DFT results

LaScInN3 (Imm2)
functional: mBEEF
ΔH_f: -1.0 eV per atom

InAuNiSn (P3m1)
functional: DFT-LDA
ΔH_f: -0.3 eV per atom